r²SCAN+rVV10 on rev-vdW-DF2 geometries gives an ordered monolayer of the phosphonic acid C6H7O3P (R-PO(OH)2 → RPO3* + H2, R = phenyl) on bare Al(111) substrate (Γ = 3.63 molecules nm⁻², 1/cell) (remark: not checked against measurements) a substrate work function before coating of 4.17 eV. PBEsol predicts that amorphous solid Ru₃₆Ta₅₄N₁₀ (from a melt-quench simulation) (remark: a learned potential made the glass) has a minimum N–N nearest-neighbour separation of 2.49 Å, a minimum N–Ru pair distance r_min of 2.04 Å, a minimum N–Ta pair distance r_min of 1.98 Å, a minimum Ru–Ru nearest-neighbour separation of 2.40 Å, a minimum Ru–Ta pair distance r_min of 2.38 Å and a minimum Ta–Ta nearest-neighbour separation of 2.59 Å. r²SCAN + Landauer transport predicts that N at the Σ11 (332)[1-10] symmetric tilt grain boundary in fcc Cu (interstitial, 3.34 solute atoms per nm²) (remark: this method missed its lab check on pure metals' clean boundaries; may not be converged) has a change in specific resistance relative to the clean grain boundary of 0.295 fΩ m², an AR of 0.478 fΩ m², an electron reflection coefficient R (mean) of 34.9 % and a ballistic Landauer conductance per unit area of 0.7308 ×10¹⁵ S/m². r²SCAN predicts that the 12 O atoms (those within 4 Å of the defect) at an O vacancy (charge 0; the missing O was bonded to 2 Ga and 1 Zn; nearest metals Ga at 1.5 Å, Ga at 1.7 Å, Ga at 3.5 Å, Ga at 3.6 Å and Zn at 3.6 Å) in amorphous gallium zinc oxide with an atomic Ga:Zn ratio of 1:1 (remark: not checked against measurements; a learned potential made the glass; includes a lasting rearrangement of the glass) has an initial-state ⟨EB(defect) − EB(no defect)⟩ for the O 1s level of the same atoms of -0.01 eV. transition-state theory with Eckart tunneling on r²SCAN-D4//ωB97X-D3(BJ) (ωB97X-V for some structures) gives the gas-phase ligand-exchange reaction ReCl₅ + Zn(C₂H₅)₂ → Re(C₂H₅)Cl₄ + Zn(C₂H₅)Cl (remark: not checked against measurements; overstated, as the saddle lies below the reactants; strong spin-orbit coupling is left out) a log10 of the high-pressure-limit rate constant (cm³ molecule⁻¹ s⁻¹) at 100 °C of -12.6, a log10 of the high-pressure-limit rate constant (cm³ molecule⁻¹ s⁻¹) at 200 °C of -13.2, a log10 of the high-pressure-limit rate constant (cm³ molecule⁻¹ s⁻¹) at 300 °C of -13.6 and a log10 of the high-pressure-limit rate constant (cm³ molecule⁻¹ s⁻¹) at 400 °C of -13.9. PBEsol ΔSCF on r²SCAN+rVV10 geometries predicts that a surface O atom (bonded to Si, and to Si of the adsorbate; 0.3 Å below the adsorbate-free surface's top heavy atom) beside the adsorbed product of the step O-SiHMe(OEt)* + O3 → O-SiMe(OEt)(OOOH)* (earlier: SiHMe(OEt)2 binds at O-H and loses OEt as EtOH) on hydroxylated α-cristobalite SiO₂(101) (single silanols, 4.9 OH/nm²) (coverage 0.61 × 10¹⁴ cm⁻²) (remark: its lab check passed, but had no case like this; the product may have lower forms) has an O 1s binding energy (referenced to the vacuum level of the adsorbate-free surface, calibrated to one measured line) of 538.05 eV and an O 1s relative binding energy (substrate line set to zero) of 0.11 eV. r²SCAN-D4//ωB97X-D3(BJ) gives the gas-phase ion-pair formation e⁻ + Co(CO)(NO)(thf) → Co(NO)(thf)⁻ (as loosely held pieces) + CO⁺ + e⁻ (thf: tetrahydrofuran) (remark: not checked against measurements) a thermochemical threshold at 0 K of 15.80 eV. PBEsol on r²SCAN+rVV10 geometries gives substitutional Al_Hf defect at the (010) 180° domain wall of Pca2_1 Hf₀.₅Zr₀.₅O₂ (tetragonal pattern retained, polar layers in registry, alternating cation planes along c, -2% biaxial strain perpendicular to the polar axis, charge state -1, defect at fractional (0, 0, 0) of the non-polar parent, 53 Å² of wall area per defect) (remark: not checked against measurements; uncorrected for its images' field, which can attract the wall) a magnitude of ΔE between the domains on either side of the wall of 0.006 eV. r²SCAN+rVV10//rev-vdW-DF2 predicts that the reaction CH3OH* → CH2OH* + H* on Ir(211) precovered with 12.8 F per nm² (1.09 nm² cell) (remark: not checked against measurements) has a surface reaction energy ΔE, each adsorbate in its own cell of 0.06 eV. r²SCAN+rVV10 on r²SCAN geometries predicts that one impact of a neutral 50 eV Ar atom on β-Si3N4(0001) with 6.0 NH2 and 6.0 NH per nm², after adding 2.7 HCl per nm² (incident along the normal, on a line that passes 1.67 Å from Cl 1.9 Å above the top and 1.51 Å from H 0.5 Å above the top, slab at 0 K) (remark: not checked against measurements; a longer run might end differently; one trajectory, not a mean) has an energy of the relaxed slab containing the Ar, plus the ejecta at rest, minus that of the untouched slab and the free projectile of 11.97 eV. PBEsol gives diffusion of the Ti self-interstitial along the (131) twin boundary in C54 TiSi2 (a < b < c) (remark: not checked against measurements; a path might leave an antisite behind; may depend on the cell's width) a migration barrier in the easiest direction minus the bulk's, plus the segregation energy of -0.41 eV. PBEsol ΔSCF on r²SCAN+rVV10 geometries gives a C atom (in C7H11NZr; bonded to 3 H and N; one of 2 alike) of the adsorbed product of the step O-H* + O-Zr(C5H5)(NMe2)2* → (O)2Zr(C5H5)(NMe2)* + HNMe2 (earlier: ZrCp(NMe2)3 binds at O-H and loses NMe2 as HNMe2) on hydroxyl-covered monoclinic ZrO₂(-111) with a bridging OH density of 4.5 × 10¹⁴ cm⁻² (coverage 0.75 × 10¹⁴ cm⁻²) (remark: not checked against measurements; the product may have lower forms) a XPS chemical shift of C 1s relative to carbon bonded to 3 H and N in gaseous cyclopentadienyl tris(dimethylamino)zirconium of -0.92 eV. LAK on r²SCAN geometries predicts that an O atom (bonded to 2 In and 1 Zn; to 3 In and 1 Zn without the defect; 2.69 Å from the defect) at an O vacancy holding two H (charge +2; as one H on metal and a hydroxyl; the missing O was bonded to 4 In; nearest metals In at 2.1 Å, In at 2.3 Å, In at 2.3 Å, In at 2.6 Å and Ga at 3.5 Å) in amorphous In-Ga-Zn oxide (In:Ga:Zn = 3:1:2) (remark: such values missed their lab check; a learned potential made the glass) has a nuclear quadrupole coupling constant C_Q of ¹⁷O of 1.28 MHz. rev-vdW-DF2 gives the band of the C-H stretch of CH3 bonded to N (the 3rd highest in wavenumber of 3 such; one mode per cell) at the reacting site after the step O-H* + Hf(NMe2)4 → O-Hf(NMe2)3* + HNMe2 on AlN(10-10) with 1 ML OH atop surface Al and 1 ML H atop surface N (one per site) (cell covering 0.9 square nanometres) (remark: the product may have lower forms) an average length of the bonds undergoing the stretching vibration of 1.114 Å. transition-state theory with Eckart tunneling on ωB97M-V//ωB97X-D3(BJ) gives the gas-phase silylation Ti(CH3)2Cp2 + SiH4 → Ti(SiH3)(CH3)Cp2 + CH4 (remark: not checked against measurements) a log10 of the per-collision reaction probability at 100 °C in the high-pressure limit of -22.8, a log10 of the per-collision reaction probability at 200 °C in the high-pressure limit of -19.1, a log10 of the per-collision reaction probability at 300 °C in the high-pressure limit of -16.8 and a log10 of the per-collision reaction probability at 400 °C in the high-pressure limit of -15.1. PBEsol on HSE06 geometries predicts that a pair made of a hafnium substitutional on lanthanum and a zirconium substitutional on lanthanum in hexagonal La₂O₃ in P-3m1 (charge +1, spin 1/2, about Cs symmetry, nucleus: Zr with 5 O at 2.05 to 2.16 Å, part of the defect and with the most spin) (remark: this charge is never the stable one) has a Voronoi spin population of the atom of 0.161 electrons. r²SCAN predicts that a pair made of a calcium substitutional on lanthanum and a hydrogen interstitial in rhombohedral perovskite AlLaO₃ (net charge 0 e) (remark: such values missed their lab check) has an initial-state O 1s core-level shift ΔEB with respect to the perfect crystal for the atom at 2.9 Å from the defect centre of -0.15 eV, an initial-state O 1s core-level binding-energy shift relative to the perfect crystal (single atom 3.0 Å from the defect center, lower value of the 2 inequivalent sites at that distance) of -0.16 eV, an O 1s BE(defective) − BE(pristine), initial state only, single atom, higher-valued of 2 kinds of site at 3.0 Å from the defect centre of -0.10 eV, an initial-state O 1s core-level shift ΔEB with respect to the perfect crystal for the atom at 3.2 Å from the defect centre of -0.06 eV, an O 1s binding-energy shift from the defect-free crystal in the initial-state approximation (average of 2 atoms 3.5 Å from the defect center) of -0.04 eV and an initial-state O 1s core-level shift ΔEB with respect to the perfect crystal for the atom at 3.7 Å from the defect centre of 0.02 eV. ωB97M-V/SMD//B3LYP-D4 predicts that the aqueous cleavage of the Y-O bond of Y(OH)2(H2O)-OY(OH)2(H2O) (a cluster model of Y2O3) by H2O2 (keeping its O-O bond) (3 further explicit waters, etchant at 1 mol/L, a path on which the metal first binds the new group) (remark: this method missed its lab check; includes the metal's uptake of water; the metal may hold too few waters; forms with a further bridge, which can be much lower, were left out) has an electronic energy of the first transition state (Y-O bond formation) relative to the separated reactants of -137.9 kJ mol⁻¹, a ΔEel of the intermediate vs. separated reactants (scissile bond intact, new non-aqua ligand on the metal) of -172.9 kJ mol⁻¹, an electronic energy ΔE of the second TS (rupture of the Y–O bond) measured from the separated reactants of -134.0 kJ mol⁻¹ and an Eel(product complex) − Eel(separated reactants) of -142.4 kJ mol⁻¹. rev-vdW-DF2//r²SCAN+rVV10 gives the reaction Pb* + 2 F* + TMEDA(g) → Pb vacancy + PbF2(TMEDA)(g) (TMEDA = tetramethylethylenediamine) at a top Pb atom (originally bonded to 7 F) on β-PbF₂ (111) surface (simulation cell with a 1.35 nm² cross-section parallel to the surface) (remark: not checked against measurements; the vacancy's form may be peculiar to r2SCAN+rVV10) a net reaction energy per atom removed of 2.01 eV. DD-RSH-CAM predicts that a nitrogen interstitial in hexagonal MoTe₂ (remark: a lower state may be missing; this method missed its lab check) has a most positive thermodynamically stable charge state of 1 e and a lower end of the stable charge-state range of -1 e. r²SCAN+rVV10 gives a surface Pt atom (bonded to 9 Pt, and to O of the adsorbate; 1.2 Å below the adsorbate-free surface's top heavy atom) beside reacted acetic acid (split into C2H3O (on O and Pt) and OH (on Pt)) on Pt(111)-(2×2) with 0.25 ML of O in fcc sites (coverage 0.94 × 10¹⁴ cm⁻²) (remark: other products may be lower) a d_min(Pt–Pt) of 2.76 Å, a maximum bond distance r_max(Pt–Pt) of 2.83 Å and a substrate–adsorbate bond distance d(Pt–O) of 2.07 Å. TASK predicts that interstitial O near the interface of SiO₂ on Si₀.₅Ge₀.₅(001) strained to Si (Si₀.₅Ge₀.₅, 1.7 Å from interface 1, bonding to Si: 2 at charge 0, 3 at charge -2) (remark: one site in one model; one charge is only metastable; its depth differs with its charge; the same calculation in HSE06 missed its lab check) has an energy of the 0/-1 transition level relative to the valence-band edge of Si₀.₅Ge₀.₅ of 4.74 eV and an energy of the 0/-2 transition level relative to the valence-band edge of Si₀.₅Ge₀.₅ of 2.56 eV. rev-vdW-DF2 gives the reaction Al(N(CH3)2)2* + RuCl4* → Al(N(CH3)2)2Cl* + RuCl3* on Al/Ru-terminated RuAl(110) (remark: this method missed its lab check) a reaction barrier referenced to the separately adsorbed reactants of 0.40 eV. r²SCAN+rVV10 gives single Cs atom on freestanding monolayer 1H-MoTe₂ with a V_Mo defect (remark: this method missed its lab check) a binding energy at the most stable site, relative to the free atom (positive = bound) of 2.69 eV, a transition-state energy for penetration relative to the free atom of 1.50 eV, a ΔE at the most stable site vs. bulk Cs of -1.91 eV, an energy relative to bulk Cs at the transition state for passing through of 2.28 eV, an energy of the most strongly bound site measured from the adatom state on the pristine sheet of -0.97 eV and an energy difference between the penetration transition state and an adatom on the pristine sheet, positive if the transition state is higher of 3.22 eV.